Simulation summary

1. monoclinic hafnium oxide, N replacing O (N_{O}), charge +2, spin 1/2, on the O site with 3 Hf at a mean 2.08 Å, about C1 symmetry, nucleus: Hf with 6 O at 2.03 to 2.28 Å and 1 N at 2.14 Å, 2.14 Å from the atom with the most spin: PBEsol on HSE06 geometries (remark: the isotropic part lacks core polarization) ¹⁷⁷Hf isotropic hyperfine parameter a_iso -7.27 MHz, ¹⁷⁷Hf dipolar HFC A_dip (A∥ = A_iso + 2A_dip) 0.95 MHz